PdAgO2 [Pmmm], +1% biaxial strain in the (001) plane
functional: DFT-r2SCAN
volume: 14 Å^3/atom

trigonal HfZrPtTe6 [No. 156]
functional: rVV10
lowest Γ-point phonon frequency excluding acoustic modes (imaginary reported as negative): 20.30 cm-1

V7Ge [Pm-3]
functional: DFT (LDA)
density of states within about 0.2 eV of the Fermi energy: 0.967 states/eV per atom

TaAg2Cu3 [P4mm], at 4 GPa
functional: DFT-r2SCAN
density of states within about 0.2 eV of the Fermi energy: 0.483 states/eV per atom

trigonal SrInSnH [No. 156]
functional: DFT-HSE06
calculated energy gap: 0.8 eV

3R-ZrCl2 [R3m]
functional: BEEF-vdW
calculated energy gap: 0.9 eV

trigonal Sn3Se4Te2 [No. 164], +0.8% uniaxial strain along [11-20]
functional: r2SCAN+D3(BJ)
average Poisson strain: -0.265 %

orthorhombic In2GaSb3 [No. 36]
functional: DFT-PBEsol
formation enthalpy: -0.1 eV per atom